DFT results

When YPd2As2 [P-3m1] is calculated with WC, the density of states within about 0.2 eV of the Fermi level is 0.613 states/eV per atom.